- YFe$_2$Ge$_2$ (space group I4/mmm), (100) slab, 5.9 Å film: r²SCAN work function φ 4.08 eV
- wurtzite CdSe (space group P63mc): HSE12s calculated largest E$_g$ near the Fermi energy 1.673 eV, calculated E$_{gap}$ (HOMO-LUMO) 1.673 eV [experiment: band gap = 1.7 eV (bulk)]